| compound | symmetry | system | theory | remark | result |
|---|---|---|---|---|---|
| SnGe2Te3 | P3m1, no. 156 | isolated sheet, 1 layer | DFT (LDA) | doubtful | WF 3.99 eV |
| K3CuC4N4 | R3c, no. 161 | neutral interstitial Li atom, 24-atom cell | DFT (r2SCAN) | - | net spin magnetic moment per cell 1 μ_B; highest spin magnetic moment among all atomic sites 0.048 μ_B |